Compound & Symmetry & Method & Remark & Result \\
\hline
Cd2Al2Se3Te2 & P-3m1 & r2SCAN+D3(BJ) & - & mean atomic volume 27 Å³/atom \\
AgAlGeSe₄ & I4̄ & DFT-r2SCAN & - & B0 36 GPa \\
C₇H₆N₄O & P1̄ & r2SCAN+rVV10 & - & ΔEf 0.1 eV per atom \\
TaMo₂Si₂C₅ & P3m1 & MS2 & doubtful: it includes the strain energy of another functional's geometry & ΔEf 0.4 eV per atom \\